According to harmonic transition-state theory on RPBE//rev-vdW-DF2, the reaction Rh(EtCp)(chd)* → Rh(EtCp)* + chd* on Rh(211) precovered with 7.9 NH per nm² (1.78 nm² cell, chd: 1,3-cyclohexadiene) (remark: any barrier to entering the layer is left out; may be too fast, as any rise to the separated fragments isn't counted) has a log10 of the probability of reaction per impinging gas molecule at 300 °C, provided the layer does not block it of -37.1. At the LAK on r2SCAN geometries level, AlAs (space group F-43m) doped with 3.4×10²⁰ cm⁻³ Ge occupying 1.56% of the As sublattice (neutral dopants in a periodic supercell, undoped r2SCAN lattice parameters, without SOC) (remark: not checked against measurements; its carriers are neither clearly free nor bound) shows a v_VB/v_VB,0 after unfolding, at the one-hole-per-dopant energy of 0.81, a surviving spectral weight of the unfolded band (VB, at the energy for 1 hole/dopant) of 57 %, a share of the band on Ge in the valence band at the level that one hole per dopant would reach of 17 % and an original-atom share of the valence band before doping at the one-hole-per-dopant level of 1.3 %. At the r2SCAN with half a core hole level, an O atom (of a hydroxyl; neighbours Ga at 1.92 Å (which has 6 O), Zn at 2.03 Å (5 O), In at 2.59 Å (6 O); H at 0.984 Å; 0.98 Å from the defect) at interstitial H (charge +1; as a hydroxyl; nearest metals Ga at 2.4 Å, Zn at 2.4 Å, Zn at 2.7 Å, In at 3.0 Å and In at 3.2 Å) in a-In–Ga–Zn–O with cation ratio In:Ga:Zn = 3:1:1 (broadening = 1 eV, energy calibrated to expt. ZnO peak) (remark: such values missed their lab check; a learned potential made the glass) shows an oxygen K-edge XAS onset (0.25 Mb cross-section threshold) of 534.13 eV, an O K-edge XAS intensity-weighted average energy (IWAE, 528–548 eV) of 540.38 eV, an O K-edge NEXAFS peak position (1st of 2) of 536.6 eV and an O K-edge XAS peak position (peak 2 of 2) of 540.0 eV. According to DD-r2SCAN, a Cu-on-Ga substitution in cubic gallium phosphide (total spin moment of 1 μB in the -1 charge state and 0 μB in the -2 charge state) (remark: such values missed their lab check) has a vertical photoluminescence energy for electron capture at charge -1 of 1.34 eV, a vertical photoionization energy for electron emission from charge state -2 of 1.60 eV, a vertical photoluminescence energy for hole capture at charge -2 of 0.75 eV and a vertical excitation energy from the VBM to the defect level, initial charge state -1 of 1.01 eV. At the G0W0@ωB97X-D3(BJ)//ωB97X-D3(BJ) level, gaseous GaMe2(NH2) (name: amidodimethylgallium) shows an E_B of occupied level 1 (numbered from the HOMO, degenerate levels grouped) of 9.5 eV. According to r2SCAN meta-GGA, Cu grain boundary diffusion along the Σ9 (221)[11̄0] symmetric tilt boundary in fcc Ir (remark: this method missed its lab check) has a migration energy of the substitutional copper–iridium vacancy complex along [11̄0] of 1.45 eV, a migration energy of the substitutional copper–iridium vacancy complex along [114̄] of 1.69 eV, an activation energy for migration of the Cu interstitial or interstitialcy along [11̄0] of 1.19 eV and an activation energy for migration of the Cu interstitial or interstitialcy along [114̄] of 3.18 eV. At the r2SCAN ΔSCF on r2SCAN+rVV10 geometries level, a C atom (in C6MoO6; bonded to O and Mo; one of 2 alike) of reacted Mo(CO)6 (split into C5MoO5 (on Ta) and CO (on Ta)) on bare θ-TaN(0001), ending in Ta (surface coverage 1.12 nm⁻²) (remark: its lab check passed, but had no case like this; the surface is metastable, as it has a lower form; other products may be lower) shows a BE(C 1s) relative to the Fermi edge with single-line experimental calibration of 285.63 eV. According to DFT (PBEsol), VN (space group Fm-3m) (in tension along [111], other stresses relaxed) (remark: the same calculation in r2SCAN missed its lab check; in r2SCAN the structure is unstable, or nearly so, even before it's strained; another distortion may set in much earlier; earlier instabilities weren't tested) has an ideal strength in tension (first peak of the true stress vs. strain curve) of 114.7 GPa. At the ωB97M-V//ωB97X-D3(BJ) level, the gas-phase addition Nb((CH3)3CN)(N(CH3)2)3 + SiH2Cl2 → Nb(SiH2ClNC(CH3)3)(N(CH3)2)3Cl shows a quantum tunnelling correction factor at 100 °C from the Eckart model for the highest transition state of 1, a quantum tunnelling correction factor at 200 °C from the Eckart model for the highest transition state of 1, a quantum tunnelling correction factor at 300 °C from the Eckart model for the highest transition state of 1 and a quantum tunnelling correction factor at 400 °C from the Eckart model for the highest transition state of 1. At the HISS level, an As dangling bond (backed by two Ga) with added OH near the interface of Al2O3 on As-terminated GaAs(001) (0.7 Å below the upper Al₂O₃/As-terminated GaAs(001) interface (interface 1), in the GaAs) (remark: one site in one model; the site was built around H, so may be tight; a lower structure may be missing; the passivant doesn't stay bonded at the defect; the defect moves or rebonds away from this site; not checked against measurements) shows an E_bind (>0 = bound) relative to free OH•, charge 0 before and after of 4.42 eV, a binding energy (bound if positive) w.r.t. the free OH radical, p-type limit with E_F at the VBM of GaAs of 3.22 eV, an E_b relative to an isolated OH radical (positive if bound), E_F at midgap of GaAs of 4.02 eV and a binding energy of OH (positive for bound) referenced to the free OH radical, E_F at the conduction-band minimum of GaAs of 3.65 eV. According to a collision-limit estimate on ωB97M(2)//PBE0-D3(BJ), the gas-phase reaction TiBr(OMe)3 → TiBr(OMe)2 + OMe (remark: not checked against measurements) has a common logarithm of an upper bound on the high-pressure-limit rate constant in s⁻¹ at 200 °C of -24.1, a common logarithm of an upper bound on the high-pressure-limit rate constant in s⁻¹ at 300 °C of -16.5 and a common logarithm of an upper bound on the high-pressure-limit rate constant in s⁻¹ at 400 °C of -11.1. At the LDA on r2SCAN+rVV10 geometries level, a free-standing (100) slab of polar orthorhombic (Pca21) Hf₀.₅Zr₀.₅O₂ with 6 cation layers (peroxide-forming O adatoms at a coverage of 2 per 26 Å² on each side, polar axis along [001], Hf and Zr on alternating planes) (remark: not checked against measurements; the bare film is only metastable) shows an adsorption energy per O atom as peroxide, relative to the bare film and O₂ (negative if favorable) of -0.069 eV.